DFT results

We ran PET-OMat-S (machine-learned potential) on P substituting for N (P(N)) (site 1 of 3) in a sheet of copper(II) tetracyanoborate (1 in 8) and found that its substitutional energy is 1.46 eV.

We ran HSE06+D3(BJ) on Cl substituting for S (Cl(S)) (next to 3 Nb) in trigonal NbPtS4 (P-3m1) (1 in 16) and found that its near-Fermi-level density of states (DOS, window half-width ≈ 0.4 eV) is 0.254 states/eV per atom.

We ran r²SCAN on hexagonal KSrBi(10-10) (P6_3/mmc) (20.4 Å film) and found that its specific surface energy is 0.85 J/m².

We ran PET-OMat-S (machine-learned potential) on TaTiMoAl8Ni (P3m1) and found that its G_VRH is 73.75 GPa, its Young's modulus E in the Hill approximation is 185.7 GPa, its elastic stiffness coefficient c11 is 236.0 GPa, its elastic stiffness coefficient c12 is 63.06 GPa, its elastic stiffness coefficient c13 is 77.23 GPa and its elastic stiffness coefficient c33 is 250.9 GPa.